First-principles data

r²SCAN molecular dynamics run on SiO2(0001) (α-quartz) with 9.7 geminal silanols/nm², post-modified with 0.7 HF/nm², recoil ejection of SiF(OH) from the surface, center-of-mass impulse on SiF(OH) along the outward normal, with its Si atom 3.17 Å below the highest atom and 2 Si-O bonds to the substrate, cell area 1.44 nm², T = 0 K (remark: not checked against measurements; may be off, as the trajectory didn't conserve energy well; the threshold for a recoil of one of its atoms alone could be quite different) finished: threshold recoil energy (at which the Si leaves as SiFO(OH)) = 18.0 eV